Computed values

Mg on C's site next to Sn on C's site in C in Fd-3m (in its lowest form at each charge) was studied in DFT-HSE06, where its (+1/0) charge transition level above the VBM at -1.5% hydrostatic volume change equals 0.779 eV, its (+1/0) charge transition level above the VBM at +1.5% hydrostatic volume change equals 0.756 eV, its thermodynamic transition level +1/0 above the valence band edge for -2% biaxial strain on (001), in the most stable defect orientation equals 0.724 eV, its thermodynamic transition level +1/0 above the valence band edge for +2% biaxial strain on (001), in the most stable defect orientation equals 0.548 eV, its (+1/0) charge transition level above the VBM at -1% strain under uniaxial stress along [110], most favorable defect orientation equals 0.720 eV and its (+1/0) charge transition level above the VBM at +1% strain under uniaxial stress along [110], most favorable defect orientation equals 0.725 eV.
The vacancy-Ge pair (Va_{N}–Ge_{Si}) in β-Si3N4 (in its lowest form at each charge) was studied in DFT-HSE06 (remark: the supercell may bias an open shell's anisotropy; its two charges lie on unlike sites or axes; not checked against measurements), where its (0/-1) charge transition level above the VBM at -1.5% hydrostatic volume change equals 2.952 eV, its (0/-1) charge transition level above the VBM at +1.5% hydrostatic volume change equals 2.969 eV, its (0/-1) charge transition level above the VBM at -2% biaxial strain in the (001) plane equals 2.585 eV, its (0/-1) charge transition level above the VBM at -1% strain under uniaxial stress along [100], most favorable defect orientation equals 2.932 eV and its (0/-1) charge transition level above the VBM at +1% strain under uniaxial stress along [100], most favorable defect orientation equals 3.081 eV.
Within DFT-HSE06, C on Si's site next to C on Si's site in 3C-SiC in F-43m (in its lowest form at each charge) (remark: a charge isn't stable at this strain; not checked against measurements) is found to have a (+2/+1) charge transition level above the VBM at -1.5% hydrostatic volume change of 0.171 eV and a thermodynamic transition level +2/+1 above the valence band edge for -2% biaxial strain on (001), in the most stable defect orientation of 0.222 eV.
Within DFT-HSE06, the Sc-Lu pair (Sc_{Hf}–Lu_{Hf}) in m-HfO2 (in its lowest form at each charge) (remark: the pair may not be bound; its two charges lie on unlike sites or axes; not checked against measurements) is found to have a (0/-2) charge transition level above the VBM at -1.5% hydrostatic volume change of 0.960 eV, a (0/-2) charge transition level above the VBM at +1.5% hydrostatic volume change of 0.977 eV, a (0/-2) charge transition level above the VBM at -2% biaxial strain in the (001) plane of 1.043 eV, a (0/-2) charge transition level above the VBM at +2% biaxial strain in the (001) plane of 0.959 eV, a (0/-2) charge transition level above the VBM at -1% strain under uniaxial stress along [100] of 0.986 eV and a (0/-2) charge transition level above the VBM at +1% strain under uniaxial stress along [100] of 0.946 eV.
The Si-Hf pair (Si_{Al}–Hf_{Al}) in theta-Al2O3 (in its lowest form at each charge) was studied in DFT-HSE06 (remark: the supercell may bias an open shell's anisotropy; not checked against measurements), where its (-1/-2) charge transition level above the VBM at -1.5% hydrostatic volume change equals 6.305 eV, its (-1/-2) charge transition level above the VBM at +1.5% hydrostatic volume change equals 6.244 eV, its (-1/-2) charge transition level above the VBM at -2% biaxial strain in the (001) plane equals 6.299 eV, its (-1/-2) charge transition level above the VBM at +2% biaxial strain in the (001) plane equals 6.228 eV, its (-1/-2) charge transition level above the VBM at -1% strain under uniaxial stress along [100] equals 6.293 eV and its (-1/-2) charge transition level above the VBM at +1% strain under uniaxial stress along [100] equals 6.258 eV.
Within DFT-HSE06, F on O's site next to Ta on Hf's site in HfZrO4 in Pc (an ordered alloy, in its lowest form at each charge) (remark: the pair may not be bound; the supercell may bias an open shell's anisotropy; its two charges lie on unlike sites or axes; not checked against measurements) is found to have a (+1/-2) charge transition level above the VBM at -1.5% hydrostatic volume change of 4.950 eV, a (+1/-2) charge transition level above the VBM at +1.5% hydrostatic volume change of 4.892 eV, a (+1/-2) charge transition level above the VBM at -2% biaxial strain in the (001) plane of 4.914 eV, a (+1/-2) charge transition level above the VBM at +2% biaxial strain in the (001) plane of 4.921 eV, a (+1/-2) charge transition level above the VBM at -1% strain under uniaxial stress along [100] of 4.891 eV and a (+1/-2) charge transition level above the VBM at +1% strain under uniaxial stress along [100] of 4.942 eV.
Within DFT-HSE06, a substitutional Ti impurity at the Y site (Ti_{Y}) in bixbyite Y2O3 (in its lowest form at each charge) (remark: the supercell may bias an open shell's anisotropy; not checked against measurements) is found to have a (+1/0) charge transition level above the VBM at -1.5% hydrostatic volume change of 3.742 eV, a (+1/0) charge transition level above the VBM at +1.5% hydrostatic volume change of 3.612 eV, a thermodynamic transition level +1/0 above the valence band edge for -2% biaxial strain on (001), in the most stable defect orientation of 3.722 eV, a thermodynamic transition level +1/0 above the valence band edge for +2% biaxial strain on (001), in the most stable defect orientation of 3.517 eV, a (+1/0) charge transition level above the VBM at -1% strain under uniaxial stress along [110], most favorable defect orientation of 3.697 eV and a (+1/0) charge transition level above the VBM at +1% strain under uniaxial stress along [110], most favorable defect orientation of 3.659 eV.
Within DFT-HSE06, Ga on As's site next to Zn on Ga's site in zinc-blende GaAs in F-43m (in its lowest form at each charge) is found to have a (0/-1) charge transition level above the VBM at -1.5% hydrostatic volume change of 0.333 eV, a (0/-1) charge transition level above the VBM at +1.5% hydrostatic volume change of 0.341 eV, a thermodynamic transition level 0/-1 above the valence band edge for -2% biaxial strain on (001), in the most stable defect orientation of 0.311 eV, a thermodynamic transition level 0/-1 above the valence band edge for +2% biaxial strain on (001), in the most stable defect orientation of 0.240 eV, a (0/-1) charge transition level above the VBM at -1% strain under uniaxial stress along [110], most favorable defect orientation of 0.276 eV and a (0/-1) charge transition level above the VBM at +1% strain under uniaxial stress along [110], most favorable defect orientation of 0.327 eV.
A substitutional Au impurity at the Ge site (Au_{Ge}) in rutile GeO2 (in its lowest form at each charge) was studied in DFT-HSE06 (remark: the supercell may bias an open shell's anisotropy; not checked against measurements), where its (+1/0) charge transition level above the VBM at -1.5% hydrostatic volume change equals 2.038 eV, its (+1/0) charge transition level above the VBM at +1.5% hydrostatic volume change equals 1.845 eV, its (+1/0) charge transition level above the VBM at -2% biaxial strain in the (001) plane equals 2.241 eV, its (+1/0) charge transition level above the VBM at +2% biaxial strain in the (001) plane equals 1.691 eV, its (+1/0) charge transition level above the VBM at -1% strain under uniaxial stress along [100] equals 1.982 eV and its (+1/0) charge transition level above the VBM at +1% strain under uniaxial stress along [100] equals 1.905 eV.
The Be-B pair (Be_{Al}–B_{Al}) in wurtzite AlN (in its lowest form at each charge) was studied in DFT-HSE06 (remark: not checked against measurements), where its (0/-1) charge transition level above the VBM at -1.5% hydrostatic volume change equals 1.418 eV, its (0/-1) charge transition level above the VBM at +1.5% hydrostatic volume change equals 1.522 eV, its (0/-1) charge transition level above the VBM at -2% biaxial strain in the (001) plane equals 1.514 eV, its (0/-1) charge transition level above the VBM at +2% biaxial strain in the (001) plane equals 1.418 eV, its (0/-1) charge transition level above the VBM at -1% strain under uniaxial stress along [100], most favorable defect orientation equals 1.507 eV and its (0/-1) charge transition level above the VBM at +1% strain under uniaxial stress along [100], most favorable defect orientation equals 1.489 eV.
Within DFT-HSE06, the Sr-Hf pair (Sr_{La}–Hf_{La}) in A-La2O3 (in its lowest form at each charge) (remark: the supercell may bias an open shell's anisotropy; unreliable, as a carrier is only weakly bound; not checked against measurements) is found to have a (0/-1) charge transition level above the VBM at -1.5% hydrostatic volume change of 4.839 eV, a (0/-1) charge transition level above the VBM at +1.5% hydrostatic volume change of 4.768 eV, a (0/-1) charge transition level above the VBM at -2% biaxial strain in the (001) plane of 4.876 eV, a (0/-1) charge transition level above the VBM at +2% biaxial strain in the (001) plane of 4.619 eV, a (0/-1) charge transition level above the VBM at -1% strain under uniaxial stress along [100], most favorable defect orientation of 4.795 eV and a (0/-1) charge transition level above the VBM at +1% strain under uniaxial stress along [100], most favorable defect orientation of 4.788 eV.
Within DFT-HSE06, the F-Zn pair (F_{i}–Zn_{Si}) in diamond cubic Si (in its lowest form at each charge) is found to have a (0/-1) charge transition level above the VBM at -1.5% hydrostatic volume change of 0.449 eV, a (0/-1) charge transition level above the VBM at +1.5% hydrostatic volume change of 0.449 eV, a thermodynamic transition level 0/-1 above the valence band edge for +2% biaxial strain on (001), in the most stable defect orientation of 0.289 eV, a (0/-1) charge transition level above the VBM at -1% strain under uniaxial stress along [110], most favorable defect orientation of 0.402 eV and a (0/-1) charge transition level above the VBM at +1% strain under uniaxial stress along [110], most favorable defect orientation of 0.423 eV.